Computed values

[DFT-PBEsol] Si at the Σ13 symmetric tilt grain boundary of fcc Cu with boundary plane (431) and tilt axis [-111], 1 solute atom per 0.98 nm² (remark: the same calculation in r2SCAN missed its lab check): energy change on moving the solute from a substitutional site in bulk Cu to the most stable segregation site = -0.36 eV